| crystal | case | functional | remark | surface-normal component of the infrared intensity per cell [km/mol] |
|---|---|---|---|---|
| H/Si(001)-(2×1) (fully covered apart from the reacting sites) | band of the umbrella of SiH3 bonded to Si (mixed with the umbrella of SiH3 bonded to Ge; one mode per cell) at the reacting site after the step Si2H6(g) → SiH3* + SiH3* (at the two atoms of one dimer (bare Si and bare Ge)), cell area 2.4 nm² | PBEsol | not checked against measurements; the product may have lower forms | 160 |
| α-cristobalite SiO2(101) with 4.9 NH2 per nm² | band of the Si-N stretch of NH2 bonded to Hf and Si (mixed with the motion of the slab's own bonds; one mode per cell) at the reacting site after the step N-H* + Hf(NEtMe)4 → N-Hf(NEtMe)3* + HNEtMe, 1.6 nm² cell | PBEsol | not checked against measurements; one of several forms of this termination; the product may have lower forms; less sure, as it couples to atoms that were held | 67 |